DFT results

With r2SCAN+rVV10, we obtain for the reaction InCH3(g) → InCH3* (adsorption of a growth species) on clean AlN(000-1)-2×2 with Al adatoms (1.00 nm² cell) (remark: not checked against measurements; the molecule splits as it adsorbs) an adsorption energy (negative if bound) of -3.86 eV.